Compound & Space group & Case & Method & Remark & Result \\
\hline
Pt & Fm-3m & vacancy of Pt, in the lowest form on its migration path & DFT (PBEsol) & this method missed its lab check & diagonal component of the isotropic elastic dipole tensor, P$_{11}$ = P$_{22}$ = P$_{33}$ (positive for lattice expansion) -11.9 eV \\
titanium nitride (TiN) & - & O substitutional on N & DFT (PBEsol) & not checked against measurements & diagonal component of the isotropic elastic dipole tensor, P$_{11}$ = P$_{22}$ = P$_{33}$ (positive for lattice expansion) 1.6 eV \\
rhodium metal (Rh) & - & substitutional Zn & RPBE & the same calculation in PBEsol missed its lab check & diagonal component of the isotropic elastic dipole tensor, P$_{11}$ = P$_{22}$ = P$_{33}$ (positive for lattice expansion) 0.2 eV \\
beta-silicon carbide & - & Co substitutional on Si, lowest formation energy configuration for each q & DFT (r2SCAN) & not checked against measurements & isotropic elastic dipole in charge state +1 with the Fermi level at the VBM (positive for lattice expansion) -0.4 eV \\
gallium arsenide (GaAs) & - & Ti interstitial, most stable configuration on the diffusion path & DFT (PBEsol) & the same calculation in r2SCAN missed its lab check & isotropic elastic dipole in charge state +1 with the Fermi level at the VBM (positive for lattice expansion) 5.1 eV \\
nickel (Ni) & - & substitutional Cr & DFT (PBEsol) & the same calculation in RPBE missed its lab check & diagonal component of the isotropic elastic dipole tensor, P$_{11}$ = P$_{22}$ = P$_{33}$ (positive for lattice expansion) 0.6 eV \\
iridium (Ir) & - & substitutional Cd & DFT (PBEsol) & this method missed its lab check & diagonal component of the isotropic elastic dipole tensor, P$_{11}$ = P$_{22}$ = P$_{33}$ (positive for lattice expansion) 8.9 eV \\
B2 ruthenium aluminide & - & Si substitutional on Ru & RPBE & not checked against measurements & diagonal component of the isotropic elastic dipole tensor, P$_{11}$ = P$_{22}$ = P$_{33}$ (positive for lattice expansion) 1.6 eV \\